DFT results

| Formula | Space group | Method | Result | expt. |
|---|---|---|---|---|
| Sc2SnS4 | Cmcm | r²SCAN | electron effective mass m$_e$* along the a direction 0.40 m0; effective mass of electrons along the crystallographic b axis 0.72 m0; m$_e$* along c 1.9 m0 | - |
| C$_{10}$H$_{12}$ClCuNO$_4$ | No. 2 | r²SCAN+rVV10 | electron effective mass at 15° from the a axis 26 m0 | - |
| C10H10FN2O2V | C2/c | r²SCAN+rVV10 | m$_e$* (22° from [10$\bar{1}$]) 22 m0; m$_e$* (2° from [101]) 40 m0; effective mass of electrons along the crystallographic b axis 48 m0 | - |
| C$_{16}$H$_{12}$Cl$_2$N$_2$S$_3$ | No. 15 | r²SCAN+rVV10 | m$_e$* along c 1.6 m0; effective mass of electrons along the crystallographic b axis 1.7 m0 | - |
| ZnTe | R-3m | r²SCAN+rVV10 | electron mass m* in the basal (ab) plane 0.11 m0 | ZnTe (F-43m): electron mass 0.12 m_e (weighted average over directions) |
| RbLi2F3 | I4/mmm, tetragonal | r²SCAN | electron mass m* in the basal (ab) plane 0.60 m0; m$_e$* along c 0.55 m0 | - |
| ordered ScBr$_{1.5}$Cl$_{0.5}$ | No. 12 | r²SCAN+rVV10 | effective mass of electrons along the crystallographic b axis 0.83 m0; conduction-band effective mass at 9° from the normal to the (001) plane 33 m0 | - |
| PbCe2Cl2 | P-3m1, trigonal | r²SCAN+rVV10 | electron mass m* in the basal (ab) plane 4.2 m0; m$_e$* along c 2.8 m0 | - |
| Y6MnSn2S14 | P3 | r²SCAN | electron mass m* in the basal (ab) plane 6.2 m0; m$_e$* along c 0.66 m0 | - |
| Ba2InF8 | P-1 | r²SCAN | m$_e$* (11° from [110]) 19 m0 | - |
| TlFeBr$_3$ (thallium iron bromide) | No. 62 | r²SCAN+U+rVV10 | effective mass of electrons along the crystallographic b axis 1.1 m0; electron effective mass m$_e$* along the a direction 1.3 m0; m$_e$* along c 28 m0 | - |
| CsCeTa2O7 | P4/mmm | r²SCAN+U | electron mass m* in the basal (ab) plane 0.38 m0 | - |
| Na$_2$ZnCoF$_7$ (sodium zinc cobalt fluoride) | No. 74 | r²SCAN+U | electron effective mass m$_e$* along the a direction 24 m0; m$_e$* along c 27 m0 | - |
| KNaNpO$_3$ (potassium sodium neptunium oxide) | No. 11 | r²SCAN | effective mass of electrons along the crystallographic b axis 3.1 m0; electron mass 14° off the c-axis 32 m0 | - |
| KTlBe$_2$F$_8$ (potassium thallium beryllium fluoride) | No. 12 | r²SCAN | effective mass of electrons along the crystallographic b axis 1.1 m0; electron effective mass m$_e$* along the a direction 1.3 m0; out-of-plane (⊥ ab) electron effective mass m* 4.9 m0 | - |
| LiTl4I5 | R-3m | r²SCAN+rVV10 | electron mass m* in the basal (ab) plane 0.44 m0; m$_e$* along c 0.35 m0 | - |